Computed values

| Formula | Space group | Functional | Volumetric mass density [g/cm³] | Average nearest-neighbor distance [Å] | Lattice constant a [Å] | Lattice parameter b [Å] | c-axis lattice parameter [Å] | Interaxial angle β in the conventional cell [deg] |
|---|---|---|---|---|---|---|---|---|
| Sn₄ScZrY₂ | Cm, no. 8 | DFT-r2SCAN | 6.442 | 3.006 | 8.600 | 8.509 | 5.960 | 111.2 |